First-principles data

1. tantalum-doped 2H-MoTe₂ (P63/mmc) at a doping level of 4.1×10²⁰ atoms/cm³ (3.12% Mo-site substitution), neutral dopants periodically arranged in the layered bulk, cell fixed to the undoped r2SCAN+rVV10 one, spin-orbit interaction omitted: LAK on r2SCAN+rVV10 geometries (remark: the same calculation in HSE06 missed its lab check; the sampled k-points may miss some valleys) optical effective mass of the undoped host with the same number of holes in a jellium background 1.15 m_e, unscreened plasma energy of the undoped host at the same hole concentration with a jellium background 0.698 eV
2. clean molybdenum (110) surface, reaction MoOCl4 → MoOCl3* + Cl* at a full inhibitor layer of acetylacetone (enol) (bound by Hacac → C5H7O2* + ½ H2; 3.3 per nm²), 1.54 nm² supercell, gas pressure 10 Pa: transition-state theory on optB88-vdW//r2SCAN+rVV10 (remark: not checked against measurements; a product has no bond to the surface, and might desorb; an unconfirmed saddle; each molecule is taken to wait as the bound ion; with estimated vibrations) lg(k_rev/s⁻¹), T = 400 °C 8.2
3. polar o-HfO₂ with 6.25% of the cations replaced by Ce, epitaxially strained to the (001) plane of the polar phase at +2% biaxial strain, in its own lowest-energy orientation, single Hf₃₀Ce₂O₆₄ SQS: HSE06 on r2SCAN+rVV10 geometries (remark: not checked against measurements) energy of the highest filled state with respect to the polar Pca2_1 film's, with the anions as the alignment reference -0.01 eV, CBM position referenced to the CBM of the polar Pca21 film, using anion alignment 0.06 eV
4. amorphous Al₂O₃ with 7.2 OH per 100 Å² of surface, inhibitor layer of N,N-dimethylaniline (bound by PhNMe2 → PhNMe2*), 1.11 nm² periodic slab model: r2SCAN+rVV10 (remark: this method missed its lab check on layers' densities and losses; another form might fill its gaps; one patch of a glass that a learned potential made; the slab has a lower form; this layer may not form) differential adsorption reaction energy per molecule, 0 → 0.9 molecules/nm² (negative = exothermic) -1.40 eV
5. HCN* ⟶ CN* + H* at the Si-terminated (011) facet of IrSi (lattice constants b < a < c): harmonic transition-state theory on rev-vdW-DF2 (remark: this method missed its lab check on barriers) log10 of the forward rate coefficient in s⁻¹ at 200 °C 3.7, log10 of the forward rate coefficient in s⁻¹ at 300 °C 5.4, log10 of the forward rate coefficient in s⁻¹ at 400 °C 6.6, lg(k_rev/s⁻¹) at 300 °C, site-normalised, unit coverages 4.9, log10 of the reaction probability per gas-surface collision at 300 °C -0.8
6. α-cristobalite SiO2(101) with 4.9 single silanols per nm², band of the O-H stretch of OH bonded to Si (one mode per cell) at the reacting site after the step Mo(CO)6 → Mo(CO)5* + CO, 1.6 nm² cell: rev-vdW-DF2 (remark: the product may have lower forms) average length of the stretching bonds 0.970 angstrom
7. single gas-phase pair of neutral K and Cd atoms, zero of energy at infinitely separated atoms, lowest electronic state obtained: scalar-relativistic CCSD(T) (remark: not checked against measurements) interatomic potential at 1.3 Å 44.95 eV, interatomic potential at 1.4 Å 31.59 eV, interatomic potential at 1.5 Å 22.46 eV, interatomic potential at 1.6 Å 16.19 eV, interatomic potential at 1.8 Å 8.833 eV, interatomic potential at 2 Å 5.099 eV
8. reaction TiCp(NH)* → Ti(NH)* + (Cp)* on N/Ti-terminated TiN(100): rev-vdW-DF2 dTS(Ti-C), breaking bond 3.10 angstrom, ν_imag of the transition state (magnitude, slab frozen) 106 cm^-1, net atomic Bader charges summed over the adsorbate in the transition state -0.42 e, change in forward activation energy on including zero-point energy -0.10 eV